Computed values

Q: What does WC give for Co3PtGeSi3 (space group R3)?
A: The mean density of states in a window of roughly ±0.4 eV centred on E_F is 0.394 states/eV per atom.

Task: estimate the DFT-PBEsol result for monoclinic Sn3Si4Ge (space group Cm, #8).
Answer: mean density of states in a window of roughly ±0.4 eV centred on E_F 0.175 states/eV per atom

Task: estimate the DFT (LDA) result for tetragonal Si2CGe (space group P-4m2, #115) (-1% biaxial strain in the (001) plane, indexed on the ordered cell).
Answer: mean density of states in a window of roughly ±0.4 eV centred on E_F 0.143 states/eV per atom

Q: What does DFT-PBEsol give for a Cd substitutional on Al in trigonal Ga2AlN2As (space group P3m1, #156) (substituted fraction x = 1/4)?
A: The mean density of states in a window of roughly ±0.4 eV centred on E_F is 0.094 states/eV per atom.

Task: estimate the DFT-PBEsol result for tetragonal Fe4PbAs (space group P4mm, #99).
Answer: mean density of states in a window of roughly ±0.4 eV centred on E_F 0.840 states/eV per atom, spin polarization near E_F -21.89 % and largest atomic spin magnetic moment 2.504 μB

Q: What does PBE+D4 give for Si substituting for Al in AgAl (space group P-6m2) (under -0.8% of biaxial strain in the (0001) plane, 8.33% Si)?
A: The mean density of states in a window of roughly ±0.4 eV centred on E_F is 0.272 states/eV per atom.

Task: estimate the DFT-PBE result for an O substitutional on C (site 2 of 2) in rhombohedral Nb4C3 (space group R-3m, #166) (substituted fraction x = 1/12) (remark: doubtful: the average over energy may be far from the value at the Fermi level itself, and can even change the other way).
Answer: mean density of states in a window of roughly ±0.4 eV centred on E_F 0.355 states/eV per atom

Q: What does DFT-r2SCAN give for rhombohedral Si3C (space group R-3m, #166)?
A: The mean density of states in a window of roughly ±0.4 eV centred on E_F is 0.130 states/eV per atom.

Q: What does DFT-PBE give for orthorhombic lithium zinc antimonide (space group Pmmn, #59) (biaxially strained by +0.5% in the (100) plane)?
A: The mean density of states in a window of roughly ±0.4 eV centred on E_F is 0.105 states/eV per atom.

Task: estimate the DFT-PBE result for WN (space group P63mc).
Answer: mean density of states in a window of roughly ±0.4 eV centred on E_F 0.676 states/eV per atom

Task: estimate the DFT-PBEsol result for rhombohedral Li3Al2 (space group R-3m, #166).
Answer: mean density of states in a window of roughly ±0.4 eV centred on E_F 0.194 states/eV per atom

Task: estimate the DFT-PBEsol result for Al substituting for Ga in BaGa2H2 (space group P-3m1) (1 in 12).
Answer: mean density of states in a window of roughly ±0.4 eV centred on E_F 0.070 states/eV per atom